Computed values

crystal  space group  case  theory  remark  result
scandium monosilicide (ScSi)  Pnma  -  LDA  -  density of states within about 0.2 eV of the Fermi energy 0.529 states/eV per atom
Sc8RuCu2 (110) surface  C2/m  13.4 Å film  optB86b-vdW  -  density of states within about 0.2 eV of the Fermi energy 1.091 states/eV per atom
CoCuInBi (110) surface  Pmc21  12.9 Å film  PBEsol  -  density of states within about 0.2 eV of the Fermi energy 0.816 states/eV per atom
PtNiAgAl3  P3m1  (11-20) surface, 5.8 Å film  EV93  -  density of states within about 0.2 eV of the Fermi energy 0.436 states/eV per atom
PoSe3  Im-3m  -  r2SCAN+SOC  -  density of states within about 0.2 eV of the Fermi energy 0.516 states/eV per atom; average vF 11.47 10⁵ m/s
LaNb2Al4 (100) surface  I4/mmm  14.0 Å film  SG4  -  density of states within about 0.2 eV of the Fermi energy 0.732 states/eV per atom
Mn3N (11-20) surface  P-6m2  3.8 Å film  r2SCAN  doubtful  density of states within about 0.2 eV of the Fermi energy 0.277 states/eV per atom; spin polarisation in the vicinity of the Fermi level 58.22 %; max. atomic spin moment ms 4.097 μB
orthorhombic nickel diselenide (100) surface  -  9.7 Å film  r2SCAN+rVV10  -  density of states within about 0.2 eV of the Fermi energy 0.726 states/eV per atom
Y3PtAl3Si2 (10-10) surface  P-62m  5.9 Å film  PBEsol  -  density of states within about 0.2 eV of the Fermi energy 0.365 states/eV per atom
MgGa (11-20) surface  P-6m2  7.9 Å film  vdW-DF2  -  density of states within about 0.2 eV of the Fermi energy 0.418 states/eV per atom
MnPt7Si2 (100) surface  I4/mmm  3.9 Å film  r2SCAN  not the ground state  density of states within about 0.2 eV of the Fermi energy 0.396 states/eV per atom; spin polarisation in the vicinity of the Fermi level -9.80 %; max. atomic spin moment ms 4.292 μB
Pd4Au5 (100) surface  I4/mmm  8.5 Å film  HSE06  -  density of states within about 0.2 eV of the Fermi energy 0.390 states/eV per atom